{"compound": "aluminum nitride (AlN)", "space_group": "Fm-3m", "system": "(001) slab, 10.1 Å thick film", "method": "rVV10", "specific surface energy [J/m²]": 1.5}
{"compound": "indium nitride (InN)", "system": "(11-20) slab, 7.2 Å thick film", "method": "GGA-PBE", "ionization potential (IP) [eV]": 5.4}
{"compound": "In2CTe(11-20) surface", "space_group": "R3m", "system": "5.9 Å thick film", "method": "GGA-PBEsol", "ionization potential (IP) [eV]": 4.7}
{"compound": "InGa2B2P5(100) surface", "space_group": "I-4m2", "system": "5.4 Å thick film", "method": "GGA-PBEsol", "work function [eV]": 5.0}
{"compound": "intermetallic Be2AlNi3", "space_group": "P-3m1", "method": "GGA-PBE", "polycrystalline P-wave velocity [km/s]": 6.222, "transverse elastic wave velocity in the polycrystal [km/s]": 2.846, "elastic Debye temperature θ_D [K]": 441.7}
{"compound": "SnCSi6(11-20) surface", "space_group": "R3m", "system": "11.2 Å thick film", "method": "LDA", "work function [eV]": 4.3}
{"compound": "intermetallic Li2CdPb", "space_group": "Fm-3m", "system": "substitutional In impurity at the Cd site (In_Cd), 1 out of 8", "method": "PBE+D3(BJ)", "remark": "doubtful: it includes the strain energy of another functional's geometry", "substitution energy [eV]": -0.1}
{"compound": "RuIr3O8", "space_group": "Cmmm", "system": "(010) surface, 9.5 Å film", "method": "GGA-PBEsol", "specific surface energy [J/m²]": 1.7}
{"compound": "GaAlNAs(11-20) surface", "space_group": "P3m1", "system": "3.6 Å thick film", "method": "GGA-PBEsol", "specific surface energy [J/m²]": 0.2}
{"compound": "SrCaPBr(110) surface", "space_group": "P4/mmm", "system": "6.1 Å thick film", "method": "revPBE+D3", "remark": "doubtful: it includes the strain energy of another functional's geometry", "specific surface energy [J/m²]": 0.4}
{"compound": "intermetallic Zr2Ga", "space_group": "I4/mcm", "method": "GGA-PBEsol", "electronic DOS in a window of about ±0.4 eV centered on the Fermi energy [states/eV per atom]": 0.974}
{"compound": "Cd3SeTe2", "space_group": "P3m1", "system": "neutral Te vacancy (V_Te) (site 4 of 4), calculated in a cell of 36 atoms", "method": "GGA-PBEsol", "calculated largest gap near E_F [eV]": 0.509, "calculated E_LUMO − E_HOMO [eV]": 0.509}
{"compound": "intermetallic Mo3Ir", "space_group": "Pm-3n", "system": "substitutional Au impurity at the Ir site (Au_Ir), 1 out of 8", "method": "GGA-PBEsol", "electronic DOS in a window of about ±0.4 eV centered on the Fermi energy [states/eV per atom]": 1.051}
{"compound": "SnGe2N4", "space_group": "Imma", "system": "substitutional Si impurity at the N site (Si_N) (next to 3 Ge and 1 Sn), 1 out of 16", "method": "r²SCAN", "remark": "doubtful: it includes the strain energy of another functional's geometry", "substitution energy [eV]": 2.5}
{"compound": "lithium gallium sulfide (LiGaS2)", "space_group": "Pna2_1", "system": "(010) slab, 7.9 Å thick film", "method": "GGA-PBEsol", "ionization potential (IP) [eV]": 6.4}
{"compound": "ordered Bi2Se2.5S0.5", "space_group": "Pm", "method": "r2SCAN+D4", "formation enthalpy [eV/atom]": -0.4}
{"compound": "MgPb", "space_group": "C2/m", "system": "(001) surface, 16.1 Å film", "method": "PET-OMat-S (machine-learned potential)", "specific surface energy [J/m²]": 0.3}
{"compound": "Cu(001) surface", "system": "14.3 Å thick film", "method": "EAM (force field)", "specific surface energy [J/m²]": 1.3, "expt.": "Cu (Fm-3m): mean surface energy 1.67 J/m² (solid-vapour, used for boundary data at 1065 C)"}
{"compound": "ZnAs", "space_group": "Pbca", "method": "PW91", "remark": "doubtful: it includes the strain energy of another functional's geometry", "formation enthalpy [eV/atom]": -0.1}
{"compound": "iron nickel boride (FeNiB)", "space_group": "Amm2", "system": "substitutional Pd impurity at the Ni site (Pd_Ni) (site 2 of 3), 1 out of 8", "method": "GGA-PBE", "electronic DOS in a window of about ±0.4 eV centered on the Fermi energy [states/eV per atom]": 0.819, "spin polarization around the Fermi energy [%]": -34.35, "total spin moment m_s of the cell [μ_B]": 16.22, "max. atomic spin moment m_s [μ_B]": 2.075}
{"compound": "Al2O3", "space_group": "R3m", "system": "(11-20) surface, 7.6 Å film", "method": "LDA", "E_vac − E_CBM [eV]": 3.9, "expt.": "Al2O3 (phase not stated): electron affinity 1.92 eV"}
{"compound": "nickel palladium silicide (NiPdSi)", "space_group": "F-43m", "system": "(110) slab, 3.9 Å thick film", "method": "GGA-PBEsol", "electronic DOS in a window of about ±0.2 eV centered on the Fermi energy [states/eV per atom]": 0.475}
{"compound": "HfTa2ZrNbC5(010) surface", "space_group": "Imm2", "system": "6.8 Å thick film", "method": "MACE-MPA-0 (machine-learned potential)", "specific surface energy [J/m²]": 2.0}
{"compound": "ordered PbS0.8Se0.2(11-20) surface", "space_group": "R-3m", "system": "4.2 Å thick film", "method": "LDA", "remark": "doubtful: it includes the strain energy of another functional's geometry", "specific surface energy [J/m²]": 0.4}